First-principles data

a freestanding ZrO2 membrane with (-101) faces and 8 cation layers, derived from the monoclinic P21/c polymorph (adsorbate density 3 NH3/35 Å² on each face) was studied in r2SCAN+rVV10 (remark: not checked against measurements), where its distance between cation planes 1 and 2, counting inward from the surface (average of top and bottom faces) equals 1.932 angstrom, its distance between cation planes 2 and 3, counting inward from the surface (average of top and bottom faces) equals 2.012 angstrom, its distance between cation planes 3 and 4, counting inward from the surface (average of top and bottom faces) equals 1.995 angstrom and its distance between cation planes 4 and 5, counting inward from the surface (average of top and bottom faces) equals 1.986 angstrom.